* LiBeAs (space group P63mc), (11-20) face, film 3.8 angstroms in thickness: HISS calculated minimum direct energy gap 1.988 eV
* CsAgBr2, (100) film, ca. 10 Å thick, outermost silver exchanged for gold: HSEsol calculated minimum direct energy gap 3.783 eV
* Li4SeO5 (space group C2/c), (001) face, film 15.5 angstroms in thickness: TASK calculated minimum direct energy gap 4.591 eV
* Ga5As2Sb3 (space group I-4m2), (100) surface, 4.2 Å film: DFT (PBEsol) calculated minimum direct energy gap 0.710 eV
* La2WO6 (space group Pmn21): DFT (PBEsol) calculated minimum direct energy gap 2.898 eV
* GaAl4As2Sb3 (space group Cm), (010) face, film 6.3 angstroms in thickness: DFT-LDA calculated minimum direct energy gap 0.444 eV
* HfZrTiS6 (space group Cm): HSE06+D3 calculated minimum direct energy gap 1.445 eV
* ordered Cd0.2Zn0.8O (space group I-4): WC calculated minimum direct energy gap 0.457 eV